1. WV2 in Fd-3m, on the lattice of TaV2: DFT-HSE06 mean density of states in a window of roughly ±0.2 eV centred on EF 0.372 states/eV per atom
2. rutile IrO2, +2% axial strain in the [100] direction: WC mean density of states in a window of roughly ±0.2 eV centred on EF 0.488 states/eV per atom
3. Si5CGe4 in I-4m2, at 12 GPa: HSE12s mean density of states in a window of roughly ±0.2 eV centred on EF 0.023 states/eV per atom
4. MgHf3N4 in Pm-3m: rSCAN mean density of states in a window of roughly ±0.2 eV centred on EF 0.140 states/eV per atom
5. Zr2VAl3 in R-3m: HSE12s mean density of states in a window of roughly ±0.2 eV centred on EF 0.406 states/eV per atom, spin polarisation of the electronic states near the Fermi level 24.17 %, maximum atom-resolved spin moment 2.280 μ_B
6. D022 TaPt3 in I4/mmm: DFT-r2SCAN mean density of states in a window of roughly ±0.2 eV centred on EF 0.352 states/eV per atom, average band velocity magnitude at EF 5.721 10⁵ m/s, Drude plasma energy ħω_p averaged over directions 4.606 eV, bare in-plane plasma frequency ωp,ab 4.296 eV, free-carrier plasma energy in the c direction 5.172 eV, ⟨ρλ⟩ (orientational average) 14.89 10⁻¹⁶ Ω m²
7. CrMn2Ni in Fm-3m, +2.4% biaxial strain in the (001) plane: DFT-PBEsol (remark: doubtful) mean density of states in a window of roughly ±0.2 eV centred on EF 1.090 states/eV per atom, average band velocity magnitude at EF 2.089 10⁵ m/s, spin polarisation of the electronic states near the Fermi level -54.25 %, maximum atom-resolved spin moment 2.489 μ_B, strain energy 5.779 meV per atom, mean in-plane stress σ∥ (positive = tensile) 3.968 GPa
8. In3NAs2 in P3m1, +1% (10-10) biaxial strain: MS0 mean density of states in a window of roughly ±0.2 eV centred on EF 0.115 states/eV per atom, strain energy 0.991 meV per atom, mean in-plane stress σ∥ (positive = tensile) 0.951 GPa
9. VMoN2 in Pnnm: DFT-r2SCAN mean density of states in a window of roughly ±0.2 eV centred on EF 0.478 states/eV per atom
10. Ge5Si2C in P3m1, +1.5% uniaxial strain along [11-20], other dimensions held: DFT-HSE06 mean density of states in a window of roughly ±0.2 eV centred on EF 0.047 states/eV per atom, strain energy 2.226 meV per atom, uniaxial stress (tension positive) 2.435 GPa
11. Ga2AlNSb2 in Imm2: DFT-HSE06 mean density of states in a window of roughly ±0.2 eV centred on EF 0.090 states/eV per atom
12. rock-salt TiC in Fm-3m, +1% axial strain in the [110] direction: DFT-r2SCAN mean density of states in a window of roughly ±0.2 eV centred on EF 0.129 states/eV per atom, strain energy 1.339 meV per atom, uniaxial stress (tension positive) 4.373 GPa
13. Ti2AgAl3 in Cmmm, +0.75% biaxial strain in the (010) plane: AM05 mean density of states in a window of roughly ±0.2 eV centred on EF 0.513 states/eV per atom
14. CuSn2 in Fm-3m: M06-SX (remark: doubtful) mean density of states in a window of roughly ±0.2 eV centred on EF 0.414 states/eV per atom, average band velocity magnitude at EF 13.26 10⁵ m/s
15. NbNiSn in F-43m, P = 3 GPa: DFT-PBEsol mean density of states in a window of roughly ±0.2 eV centred on EF 1.209 states/eV per atom, average band velocity magnitude at EF 2.339 10⁵ m/s
16. Sc2PN in P4/mmm, P = 3 GPa: rVV10 mean density of states in a window of roughly ±0.2 eV centred on EF 0.076 states/eV per atom